Q: What does HSE06 hybrid DFT give for a Ge vacancy near the SiO$_{2}$/Si$_{0.5}$Ge$_{0.5}$(001) interface (Si$_{0.5}$Ge$_{0.5}$ strained to Si) (3.3 Å into Si$_{0.5}$Ge$_{0.5}$ from interface 2, local environment 2 Ge + 2 Si) (remark: one site in one model; one charge is only metastable; not converged with the cell's size; this method missed its lab check)?
A: The position of the vertical +1 → 0 level above the top of the valence band of Si$_{0.5}$Ge$_{0.5}$ is -0.03 eV, the lattice relaxation energy following the vertical +1 → 0 transition is 0.11 eV and the ΔQ = (Σ m$_{i}$ ΔR_i²)^½ between charge states +1 and 0 is 10.5 amu^½ Å.